Simulation summary

Rb2PtAs2 (Cmmm)
functional: DFT (PBE)
E_f: -0.43 eV atom⁻¹

BeLi3F5 (P-31m)
functional: r2SCAN meta-GGA
E_f: -3.24 eV atom⁻¹

NaRb3O2 (Ibam)
functional: DFT (PBE)
E_f: -0.94 eV atom⁻¹

Rh3YB2 (P6/mmm)
functional: r2SCAN meta-GGA
E_f: -0.77 eV atom⁻¹

Cr2CoSe4 (Fd-3m)
functional: r2SCAN meta-GGA
E_f: -0.71 eV atom⁻¹

NiTa2O6 (P42/mnm)
functional: r2SCAN meta-GGA
E_f: -2.69 eV atom⁻¹

PtMgCe (P-62m)
functional: DFT (PBE)
E_f: -0.83 eV atom⁻¹

UO2(O2)·4H2O (C2/c)
functional: r2SCAN meta-GGA
E_f: -1.48 eV atom⁻¹
experiment: formation enthalpy = -1.46 eV/atom (single crystal, 298.15 K)

double perovskite MnCoLa2O6 (P21/c)
functional: r2SCAN+U
E_f: -2.85 eV atom⁻¹

Cr3Mn2NiO8 (R-3m)
functional: r2SCAN meta-GGA
E_f: -2.12 eV atom⁻¹

TaNi2Lu3O9 (Pna21)
functional: r2SCAN+U
E_f: -3.05 eV atom⁻¹

La2BaSBr4 (I4/mcm)
functional: HSE06+D3
E_f: -2.21 eV atom⁻¹

Mn2F7 (P21)
functional: r2SCAN+U
E_f: -2.57 eV atom⁻¹

W4VS8Cl2 (P-3m1)
functional: r2SCAN+rVV10
E_f: -1.06 eV atom⁻¹

IrLaCsH5 (P4/nmm)
functional: r2SCAN meta-GGA
E_f: -0.58 eV atom⁻¹

Bi2ScLi3 (Pn-3m)
functional: r2SCAN+rVV10
E_f: -0.64 eV atom⁻¹